First-principles data

optB88-vdW run on Rb4CoAuC4 in P-3m1 finished: density of states within about 0.2 eV of the Fermi level = 0.439 states/eV per atom, spin polarisation near the Fermi level = -66.64 %, largest spin moment on one atom = 0.449 μB
PBEsol run on Hg2SeTe in R-3m, on the lattice of Cd2SeTe finished: density of states within about 0.2 eV of the Fermi level = 0.555 states/eV per atom, mean Fermi velocity = 6.745 10⁵ m/s
PBEsol run on ReMoSe4, 2D form finished: density of states within about 0.2 eV of the Fermi level = 0.427 states/eV per atom
WC run on SiSb in P-6m2, #187 finished: density of states within about 0.2 eV of the Fermi level = 0.500 states/eV per atom, mean Fermi velocity = 12.79 10⁵ m/s